Calculated properties

VZn₃ intermetallic in #123 by r²SCAN → volume-normalised absorption cross-section of a small spherical particle in water over 400–700 nm 14 μm²/μm³, volume-normalised absorption cross-section of a small spherical particle in water over 700–1350 nm 4.7 μm²/μm³
Nb4AuB2S in P-6m2 by r²SCAN → 450 nm reflectance 49 %, 550 nm reflectance 43 %, 633 nm reflectance 50 %, 650 nm reflectance 53 %
Ba5AuBi2O in P4/mmm by r2SCAN+rVV10 → 6p-projected electron count per Bi site in the occupied bands 4.8, occupied Bi 6p band centre relative to E_F -1.73 eV, 2p-projected electron count per O site in the occupied bands 5.3, occupied O 2p band centre relative to E_F -3.64 eV
Rh(Se₂O₅)(SeO₄) in #9 by r²SCAN → magnetization 0.064 T
Cs2Dy2NpS6 in C2/m by r2SCAN+rVV10 → principal component of the electric field gradient at the cesium site -13.4 ×10²¹ V/m², electric field gradient asymmetry η at the cesium nucleus 0.05, magnitude of the Cs quadrupole coupling constant 1.11 MHz, highest-frequency Cs NQR line 0.237 MHz
Y₄NiSn₈ intermetallic in #25 by r²SCAN (remark: metallic, and in good metals electrons carry most of the heat) → B/G 1.67, P-wave velocity V_P 4.17 km s⁻¹, speed of sound (transverse waves) 2.41 km s⁻¹, Debye velocity 2.67 km s⁻¹, θ_D 272 K, minimum lattice contribution to the thermal conductivity 0.58 W m⁻¹ K⁻¹
lead tin selenide (PbSn₃Se₄) in #65 by r2SCAN+rVV10 → imaginary part of the dielectric constant due to interband transitions at 3 eV 22, imaginary part of the dielectric constant due to interband transitions at 5 eV 4.1
KTlSeO₄ in #63 by r²SCAN → energy separation between the two highest valence bands 0.00 eV
NbRh intermetallic in #123 by r²SCAN → elastic tensor component C11 385 GPa, elastic tensor component C12 134 GPa, elastic tensor component C13 178 GPa, elastic tensor component C33 391 GPa, elastic tensor component C44 107 GPa, elastic tensor component C66 27.7 GPa
PuNiP in P63/mmc by r²SCAN → Pu-projected spin moment magnitude from a calculation with spin-orbit coupling 4.55 Bohr magnetons, Ni-projected spin moment magnitude from a calculation with spin-orbit coupling 0.21 Bohr magnetons, total spin mag. moment incl. SO coupling 4.87 μB per formula unit
Zn2(BO3)Cl in R-3c by r²SCAN → principal component of the electric field gradient at the chlorine site 17.4 ×10²¹ V/m², electric field gradient asymmetry η at the chlorine nucleus 0.00, magnitude of the Cl quadrupole coupling constant 34.3 MHz, highest-frequency Cl NQR line 17.2 MHz
Ti₃B₃N in #63 by r²SCAN → shear modulus μ 193 GPa, Young modulus 461 GPa, Poisson's ratio 0.19, ρ 4.79 g/cm3, incompressibility K 248 GPa, universal anisotropy index A^U 0.15
Ca5Pd2 in C2/c by r²SCAN → formation energy -0.48 eV per atom
Ba3LaNp2O9 in Cm by r²SCAN → formation energy -3.37 eV per atom
Sc₄Cu₂AuAl intermetallic in #166 by r²SCAN → 3d-projected electron count per Sc site in the occupied bands 1.9, occupied Sc 3d band centre relative to E_F -1.93 eV, 3d-projected electron count per Cu site in the occupied bands 9.7, occupied Cu 3d band centre relative to E_F -3.18 eV, 5d-projected electron count per Au site in the occupied bands 9.5, occupied Au 5d band centre relative to E_F -5.53 eV
KLiCeBr5 in C2/c by r2SCAN+U → theoretical electronic band gap 2.13 eV
SrScIn intermetallic in #129 by r²SCAN → magnitude of the Sc quadrupole coupling constant 12.7 MHz, highest-frequency Sc NQR line 2.72 MHz, principal component of the electric field gradient at the indium site 9.90 ×10²¹ V/m², electric field gradient asymmetry η at the indium nucleus 0.00, magnitude of the In quadrupole coupling constant 185 MHz, highest-frequency In NQR line 30.8 MHz
titanium cobalt boride (TiCo₃B₂) in #191 by r²SCAN → shear modulus μ 150 GPa, Young modulus 378 GPa, Poisson's ratio 0.26, ρ 7.10 g/cm3, incompressibility K 260 GPa, universal anisotropy index A^U 0.46
SrMg₆In₆ intermetallic in #71 by r²SCAN → real part of the dielectric function at 633 nm -22, dielectric loss factor ε″ at 633 nm wavelength 30
BeMnSi₂O₆ in #15 by r2SCAN+U → formation energy -2.89 eV per atom
C8H8Cl3N3O4S2 in P-1 by r2SCAN+rVV10 → 2p-projected electron count per N site in the occupied bands 4.0, nitrogen 2p band centre (filled states only, valence band top at zero) -5.36 eV, 3p-projected electron count per S site in the occupied bands 1.5, sulfur 3p band centre (filled states only, valence band top at zero) -7.73 eV, 3p-projected electron count per Cl site in the occupied bands 5.0, chlorine 3p band centre (filled states only, valence band top at zero) -3.05 eV
CaCoIrSi2 in I-4m2 by r²SCAN → nearest-neighbour bond length d(Co–Si) 2.33 Å, nearest-neighbour bond length d(Ir–Si) 2.33 Å, nearest-neighbour bond length d(Ca–Si) 3.09 Å
skutterudite YRu₄P₁₂ by r²SCAN (remark: metallic, and in good metals electrons carry most of the heat) → electronic thermal conductivity LσT at 300 K (Wiedemann–Franz) 2.8 W m⁻¹ K⁻¹, B/G 1.64, P-wave velocity V_P 7.59 km s⁻¹, speed of sound (transverse waves) 4.40 km s⁻¹, Debye velocity 4.88 km s⁻¹, θ_D 585 K, minimum lattice contribution to the thermal conductivity 1.5 W m⁻¹ K⁻¹
MnPdRuO6 in C2/c by r2SCAN+U → hole effective mass at 5° from [101̄] 1.6 m_0, b-axis hole mass m_h,b 1.9 m_0, effective hole mass along a direction tilted 24° from the normal to the b–c plane 3.3 m_0